| Formula | System | Functional | Remark | Normal kinetic energy of the departing fragment at 11.8 fs [eV] | Normal kinetic energy of the departing fragment at 23.8 fs [eV] | Normal kinetic energy of the departing fragment at 35.8 fs [eV] | Normal kinetic energy of the departing fragment at 49.3 fs [eV] | Normal kinetic energy of the departing fragment at 65.8 fs [eV] | Normal kinetic energy of the departing fragment at 82.3 fs [eV] |
|---|---|---|---|---|---|---|---|---|---|
| (-111) surface of monoclinic HfO2, hydroxylated with 2.3 terminal and 2.3 bridging OH groups per nm², after exchange of OH for F at 3.1 per nm² | recoil ejection of HfF from the surface, kick along the outward normal to the group HfF as a whole with ligands that it shared with its neighbours, which has 6 Hf-O and 1 F-Hf bonds to the surface and whose Hf lies 2.66 Å below the highest atom, 1.31 nm² cell at 0 K, one trajectory after a recoil of 22.49 eV, the departing fragment being the kicked atoms with any ligands that hung on them, less any that have broken away | r2SCAN molecular dynamics | may be off, as the trajectory didn't conserve energy well | 20.35 | 17.10 | 14.31 | 11.83 | 9.95 | 8.56 |